formula & case & method & remark & ΔE$_{b}$ for e⁻ capture (Marcus), initial charge state +3 [eV] \\
\hline
GaN (gallium nitride) & Fe–vacancy complex (Fe$_{\mathrm{Ga}}$–V$_{\mathrm{N}}$), spin-polarized, total moment 5 μB at charge state +3 and 4 μB at charge state +2, not the lowest-energy structure but a metastable one at charge state +2 & HSE06 & the carrier moves to other atoms on the way, and a lower barrier may exist; such barriers missed their lab check, and real ones can be far lower & 1.11 \\